DFT results

PBEsol+DMFT run on NiSe2 (space group C2/m, monoclinic), (001)-plane biaxial strain: +2.4% finished: largest paramagnetic-state d-shell local moment at long times = 0.204 μB, largest instantaneous d-shell magnetic moment = 1.092 μB, QP mass enhancement = 1.306
SOGGA11 run on Zr6ZnBi2 (space group P-62m, hexagonal) finished: E_form = -0.47 eV/atom